First-principles data

## Cu$_{3}$ZnAl$_{2}$ (space group P4/mmm, no. 123)
DFT (PBEsol) results
density of states within about 0.2 eV of the Fermi level: 0.211 states/eV per atom
Drude plasma energy (mean over directions): 7.037 eV
Drude plasma energy (in the basal plane): 7.359 eV
Drude plasma energy (along c): 6.343 eV
resistivity times mean free path, ρλ (mean over directions): 11.08 10⁻¹⁶ Ω m²
resistivity times mean free path, ρλ (in the basal plane): 10.10 10⁻¹⁶ Ω m²

## ZnZr$_{3}$ (space group P6$_{3}$/mmc, no. 194)
DFT (LDA) results
remark: doubtful: the average over energy may be far from the value at the Fermi level itself, and can even change the other way
density of states within about 0.2 eV of the Fermi level: 1.137 states/eV per atom

## Ta2AuZn (space group Cmm2)
optB88-vdW results
density of states within about 0.2 eV of the Fermi level: 0.610 states/eV per atom
mean Fermi velocity: 4.711 10⁵ m/s

## LuRu (space group Pm-3m, no. 221)
DFT (PBEsol) results
density of states within about 0.2 eV of the Fermi level: 1.073 states/eV per atom
mean Fermi velocity: 4.783 10⁵ m/s
Drude plasma energy (mean over directions): 7.266 eV
resistivity times mean free path, ρλ (mean over directions): 6.537 10⁻¹⁶ Ω m²

## Cu8Ag (space group I4/mmm)
PBEsol+SOC results
density of states within about 0.2 eV of the Fermi level: 0.303 states/eV per atom

## Mg$_{3}$CuS$_{3}$Se (space group Cm, no. 8), on the lattice of Mg3CdS3Se
DFT (r2SCAN) results
density of states within about 0.2 eV of the Fermi level: 0.611 states/eV per atom

## Cu$_{2}$Al$_{3}$ (space group P-3m1, no. 164)
vdW-DF-cx results
density of states within about 0.2 eV of the Fermi level: 0.270 states/eV per atom

## RhCuAl2 (space group Fm-3m)
DFT (r2SCAN) results
density of states within about 0.2 eV of the Fermi level: 0.335 states/eV per atom
mean Fermi velocity: 8.883 10⁵ m/s
Drude plasma energy (mean over directions): 7.484 eV
resistivity times mean free path, ρλ (mean over directions): 8.166 10⁻¹⁶ Ω m²

## TaIrGe (space group P-6m2), on the lattice of HfIrGe
DFT (PBEsol) results
density of states within about 0.2 eV of the Fermi level: 0.267 states/eV per atom
mean Fermi velocity: 4.238 10⁵ m/s
Drude plasma energy (mean over directions): 3.036 eV
Drude plasma energy (in the basal plane): 2.991 eV
Drude plasma energy (along c): 3.123 eV
resistivity times mean free path, ρλ (mean over directions): 29.19 10⁻¹⁶ Ω m²

## VNbSiGe (space group Pmm2, no. 25), on the lattice of TiNbSiGe
DFT (LDA) results
density of states within about 0.2 eV of the Fermi level: 0.737 states/eV per atom
mean Fermi velocity: 4.392 10⁵ m/s

## Sn$_{4}$MgS$_{5}$ (space group R-3m, no. 166)
TPSS results
density of states within about 0.2 eV of the Fermi level: 0.035 states/eV per atom

## CoBiS (space group Pmn2$_{1}$, no. 31)
r2SCAN+rVV10 results
density of states within about 0.2 eV of the Fermi level: 0.290 states/eV per atom